Calculated properties

- cubic Sc$_{2}$O$_{3}$ (Ia-3, cubic), N$_\text{O}$–F$_\text{O}$, charge 0: DFT (r2SCAN) (remark: such values missed their lab check) defect-induced change in the 1s binding energy of one oxygen atom 3.9 Å from the center of the defect (initial-state model, relative to the perfect crystal) 0.13 eV, defect-induced change in the 1s binding energy of one oxygen atom 4.2 Å from the center of the defect (initial-state model, relative to the perfect crystal) -0.11 eV, defect-induced change in the 1s binding energy of one oxygen atom 4.9 Å from the center of the defect (initial-state model, relative to the perfect crystal) 0.22 eV, defect-induced change in the 1s binding energy of one oxygen atom 5.1 Å from the center of the defect (initial-state model, relative to the perfect crystal) 0.19 eV
- monoclinic HfO2 (P21/c), F on O's site next to Sc on Hf's site, charge 0, on the O site with 3 Hf at 2.04 to 2.14 Å: DFT (r2SCAN) (remark: such values missed their lab check) oxygen 1s initial-state chemical shift in binding energy, referenced to the perfect lattice and averaged over the 2 atoms in the lower-valued of 2 distinct sets lying 2.2 Å from the centre of the defect -0.20 eV, initial-state chemical shift of the oxygen 1s binding energy, referenced to the perfect lattice, for the atom with the higher value of 2 distinct kinds lying 2.2 Å from the centre of the defect -0.08 eV, defect-induced change in the 1s binding energy of one oxygen atom 2.6 Å from the center of the defect (initial-state model, relative to the perfect crystal) -0.25 eV, defect-induced change in the 1s binding energy of one oxygen atom 2.8 Å from the center of the defect (initial-state model, relative to the perfect crystal) -0.21 eV, initial-state O 1s ΔBE referenced to the defect-free host (1 atom, distance to defect center 3.2 Å, algebraic minimum over 2 nonequivalent sites at that distance) -0.05 eV, initial-state chemical shift of the oxygen 1s binding energy, referenced to the perfect lattice, for the atom with the higher value of 2 distinct kinds lying 3.2 Å from the centre of the defect 0.06 eV
- cubic In$_{2}$O$_{3}$, Zn$_\text{In}$–Si$_\text{In}$, charge 0, on the In site with 6 O at 2.13 to 2.23 Å: DFT (r2SCAN) (remark: such values missed their lab check) defect-induced change in the 1s binding energy of one oxygen atom 1.1 Å from the center of the defect (initial-state model, relative to the perfect crystal) -0.34 eV, defect-induced change in the 1s binding energy of one oxygen atom 2.4 Å from the center of the defect (initial-state model, relative to the perfect crystal) -0.11 eV, defect-induced change in the 1s binding energy of one oxygen atom 2.5 Å from the center of the defect (initial-state model, relative to the perfect crystal) 0.39 eV, defect-induced change in the 1s binding energy of one oxygen atom 2.6 Å from the center of the defect (initial-state model, relative to the perfect crystal) 0.41 eV, initial-state O 1s ΔBE referenced to the defect-free host (1 atom, distance to defect center 2.7 Å, algebraic minimum over 2 nonequivalent sites at that distance) -0.32 eV, initial-state chemical shift of the oxygen 1s binding energy, referenced to the perfect lattice, for the atom with the higher value of 2 distinct kinds lying 2.7 Å from the centre of the defect -0.03 eV
- monoclinic ZrO2 (P21/c), C on O's site next to interstitial H, charge +3, on the O site with 3 Zr at 2.05 to 2.16 Å: DFT (r2SCAN) (remark: such values missed their lab check) defect-induced change in the 1s binding energy of one oxygen atom 3.1 Å from the center of the defect (initial-state model, relative to the perfect crystal) 0.69 eV, initial-state O 1s ΔBE referenced to the defect-free host (1 atom, distance to defect center 3.3 Å, algebraic minimum over 2 nonequivalent sites at that distance) 0.49 eV, initial-state chemical shift of the oxygen 1s binding energy, referenced to the perfect lattice, for the atom with the higher value of 2 distinct kinds lying 3.3 Å from the centre of the defect 0.61 eV, defect-induced change in the 1s binding energy of one oxygen atom 4.4 Å from the center of the defect (initial-state model, relative to the perfect crystal) 0.73 eV
- ordered Hf$_{0.5}$Zr$_{0.5}$O$_{2}$ (Pc, monoclinic), H$_\text{i}$–La$_\text{Zr}$, polar orthorhombic phase, Hf and Zr in alternate (001) planes, charge -2: DFT (r2SCAN) (remark: such values missed their lab check) defect-induced change in the 1s binding energy of one oxygen atom 2.0 Å from the center of the defect (initial-state model, relative to the perfect crystal) -0.40 eV, defect-induced change in the 1s binding energy of one oxygen atom 2.1 Å from the center of the defect (initial-state model, relative to the perfect crystal) -0.51 eV, initial-state O 1s ΔBE referenced to the defect-free host (1 atom, distance to defect center 2.4 Å, algebraic minimum over 2 nonequivalent sites at that distance) -0.42 eV, initial-state chemical shift of the oxygen 1s binding energy, referenced to the perfect lattice, for the atom with the higher value of 2 distinct kinds lying 2.4 Å from the centre of the defect 0.02 eV, defect-induced change in the 1s binding energy of one oxygen atom 2.9 Å from the center of the defect (initial-state model, relative to the perfect crystal) -0.48 eV, initial-state O 1s ΔBE referenced to the defect-free host (1 atom, distance to defect center 3.1 Å, algebraic minimum over 2 nonequivalent sites at that distance) -0.24 eV
- ceria (CeO$_{2}$), Sc$_\text{Ce}$, charge -1: DFT (r2SCAN) (remark: such values missed their lab check) O 1s ΔBE (initial state, defective minus perfect crystal, 8-atom average at 2.3 Å from the defect center) -0.31 eV
- monoclinic Ga$_{2}$O$_{3}$, Sn$_\text{Ga}$–Mg$_\text{Ga}$, charge 0, on the Ga site with 6 O at 1.94 to 2.07 Å: DFT (r2SCAN) (remark: such values missed their lab check) defect-induced change in the 1s binding energy of one oxygen atom 1.3 Å from the center of the defect (initial-state model, relative to the perfect crystal) -0.15 eV, defect-induced change in the 1s binding energy of one oxygen atom 1.5 Å from the center of the defect (initial-state model, relative to the perfect crystal) 0.02 eV, initial-state O 1s ΔBE referenced to the defect-free host (1 atom, distance to defect center 2.5 Å, algebraic minimum over 2 nonequivalent sites at that distance) -0.64 eV, initial-state chemical shift of the oxygen 1s binding energy, referenced to the perfect lattice, for the atom with the higher value of 2 distinct kinds lying 2.5 Å from the centre of the defect -0.48 eV, initial-state O 1s ΔBE referenced to the defect-free host (1 atom, distance to defect center 2.6 Å, algebraic minimum over 2 nonequivalent sites at that distance) 0.29 eV, initial-state chemical shift of the oxygen 1s binding energy, referenced to the perfect lattice, for the atom with the higher value of 2 distinct kinds lying 2.6 Å from the centre of the defect 0.39 eV
- Cu$_{2}$O (Pn-3m, cubic), H$_\text{i}$–Na$_\text{Cu}$, charge +1: DFT (r2SCAN) (remark: such values missed their lab check) defect-induced change in the 1s binding energy of one oxygen atom 1.5 Å from the center of the defect (initial-state model, relative to the perfect crystal) 1.70 eV, defect-induced change in the 1s binding energy of one oxygen atom 2.0 Å from the center of the defect (initial-state model, relative to the perfect crystal) -0.41 eV, defect-induced change in the 1s binding energy of one oxygen atom 3.1 Å from the center of the defect (initial-state model, relative to the perfect crystal) 0.40 eV, defect-induced change in the 1s binding energy of one oxygen atom 3.2 Å from the center of the defect (initial-state model, relative to the perfect crystal) 0.35 eV
- α-Al$_{2}$O$_{3}$ (R-3c, rhombohedral), Cu$_\text{i}$–Zn$_\text{Al}$, charge 0: DFT (r2SCAN) (remark: such values missed their lab check) O 1s ΔBE (initial state, defective minus perfect crystal, 3-atom average at 1.7 Å from the defect center) -0.25 eV, O 1s ΔBE (initial state, defective minus perfect crystal, 3-atom average at 2.3 Å from the defect center) 0.30 eV, O 1s ΔBE (initial state, defective minus perfect crystal, 3-atom average at 3.4 Å from the defect center) -0.19 eV, O 1s ΔBE (initial state, defective minus perfect crystal, 3-atom average at 4.1 Å from the defect center) 0.42 eV
- bixbyite Y$_{2}$O$_{3}$, V$_\text{O}$–Si$_\text{Y}$, charge -1, on the Y site with 6 O at 2.25 to 2.33 Å: DFT (r2SCAN) (remark: such values missed their lab check) defect-induced change in the 1s binding energy of one oxygen atom 3.7 Å from the center of the defect (initial-state model, relative to the perfect crystal) -0.09 eV, defect-induced change in the 1s binding energy of one oxygen atom 4.3 Å from the center of the defect (initial-state model, relative to the perfect crystal) -0.25 eV, defect-induced change in the 1s binding energy of one oxygen atom 4.7 Å from the center of the defect (initial-state model, relative to the perfect crystal) -0.26 eV
- hexagonal La$_{2}$O$_{3}$ (P-3m1, trigonal), V$_\text{O}$–Hf$_\text{La}$, charge +1, on the O site with 6 La at 2.73 Å: DFT (r2SCAN) (remark: such values missed their lab check) defect-induced change in the 1s binding energy of one oxygen atom 2.1 Å from the center of the defect (initial-state model, relative to the perfect crystal) 0.38 eV, defect-induced change in the 1s binding energy of one oxygen atom 2.2 Å from the center of the defect (initial-state model, relative to the perfect crystal) 0.43 eV, defect-induced change in the 1s binding energy of one oxygen atom 2.5 Å from the center of the defect (initial-state model, relative to the perfect crystal) 0.25 eV, defect-induced change in the 1s binding energy of one oxygen atom 3.2 Å from the center of the defect (initial-state model, relative to the perfect crystal) 0.30 eV, defect-induced change in the 1s binding energy of one oxygen atom 3.3 Å from the center of the defect (initial-state model, relative to the perfect crystal) 0.01 eV, initial-state O 1s ΔBE referenced to the defect-free host (1 atom, distance to defect center 3.4 Å, algebraic minimum over 2 nonequivalent sites at that distance) -0.04 eV
- rutile GeO$_{2}$ (P4$_{2}$/mnm, tetragonal), V$_\text{O}$–As$_\text{Ge}$, charge -1: DFT (r2SCAN) (remark: such values missed their lab check) defect-induced change in the 1s binding energy of one oxygen atom 3.5 Å from the center of the defect (initial-state model, relative to the perfect crystal) -0.77 eV
- zircon-type HfSiO$_{4}$, H$_\text{i}$–V$_\text{O}$, charge -1: DFT (r2SCAN) (remark: such values missed their lab check) defect-induced change in the 1s binding energy of one oxygen atom 3.0 Å from the center of the defect (initial-state model, relative to the perfect crystal) -0.23 eV, defect-induced change in the 1s binding energy of one oxygen atom 3.1 Å from the center of the defect (initial-state model, relative to the perfect crystal) -0.34 eV, defect-induced change in the 1s binding energy of one oxygen atom 3.2 Å from the center of the defect (initial-state model, relative to the perfect crystal) -0.32 eV, initial-state O 1s ΔBE referenced to the defect-free host (1 atom, distance to defect center 3.3 Å, algebraic minimum over 2 nonequivalent sites at that distance) -0.64 eV, initial-state chemical shift of the oxygen 1s binding energy, referenced to the perfect lattice, for the atom with the higher value of 2 distinct kinds lying 3.3 Å from the centre of the defect -0.40 eV, defect-induced change in the 1s binding energy of one oxygen atom 3.9 Å from the center of the defect (initial-state model, relative to the perfect crystal) -0.65 eV
- B1 MgO, H$_\text{i}$–Ga$_\text{Mg}$, charge -2: DFT (r2SCAN) (remark: such values missed their lab check) O 1s ΔBE (initial state, defective minus perfect crystal, 3-atom average at 2.1 Å from the defect center) -1.66 eV, defect-induced change in the 1s binding energy of one oxygen atom 2.9 Å from the center of the defect (initial-state model, relative to the perfect crystal) -1.31 eV, O 1s ΔBE (initial state, defective minus perfect crystal, 3-atom average at 3.0 Å from the defect center) -1.54 eV
- wurtzite ZnO, Mg$_\text{Zn}$–Ag$_\text{Zn}$, charge -1: DFT (r2SCAN) (remark: such values missed their lab check) defect-induced change in the 1s binding energy of one oxygen atom 4.6 Å from the center of the defect (initial-state model, relative to the perfect crystal) -0.24 eV
- zircon (ZrSiO$_{4}$), V$_\text{O}$–N$_\text{O}$, charge +3: DFT (r2SCAN) (remark: such values missed their lab check) initial-state chemical shift of the oxygen 1s binding energy, referenced to the perfect lattice, for the atom with the higher value of 2 distinct kinds lying 3.2 Å from the centre of the defect 1.21 eV, defect-induced change in the 1s binding energy of one oxygen atom 3.3 Å from the center of the defect (initial-state model, relative to the perfect crystal) 1.03 eV, defect-induced change in the 2p binding energy of one silicon atom 3.5 Å from the center of the defect (initial-state model, relative to the perfect crystal) 1.24 eV, defect-induced change in the 2p binding energy of one silicon atom 3.6 Å from the center of the defect (initial-state model, relative to the perfect crystal) 1.08 eV, defect-induced change in the 1s binding energy of one oxygen atom 3.7 Å from the center of the defect (initial-state model, relative to the perfect crystal) 0.53 eV, defect-induced change in the 1s binding energy of one oxygen atom 3.8 Å from the center of the defect (initial-state model, relative to the perfect crystal) 0.53 eV